Simulation summary

Crystal, Symmetry, System, Method, Result
LaMg, Pm-3m, on the lattice of LaZn, r²SCAN, average DOS within approximately ±0.2 eV of the Fermi level 0.830 states/eV per atom; ⟨vF⟩ 4.722 10⁵ m/s
La2IrAuSi2, Imm2, -1.5% uniaxial strain along [100], optB88-vdW, average DOS within approximately ±0.2 eV of the Fermi level 0.663 states/eV per atom